DFT results

* TiSi₂ (010) [Cmcm] on CuAl₂ (110): r2SCAN+rVV10 ideal work of separation (W_sep) 2.71 J/m², minimum interfacial distance 2.61 Å, contact potential difference -0.394 eV
* Ho (0001) on Y₂SiO₅ (111̄), coincidence cell 2: r2SCAN+rVV10 (remark: this method failed a lab check: work of separation) ideal work of separation (W_sep) 1.63 J/m²
* monoclinic HfZrO₄ (001) [ferroelectric hafnia (100)] on Ca₂Sn (001), coincidence cell 2: r2SCAN+rVV10 ideal work of separation (W_sep) 1.53 J/m², minimum interfacial distance 2.18 Å, interface dipole potential 0.711 eV
* Bi₄O₇ (010) on AgScSe₂ (0001): r2SCAN+rVV10 ideal work of separation (W_sep) 1.15 J/m², minimum interfacial distance 2.34 Å, interface dipole potential -1.00 eV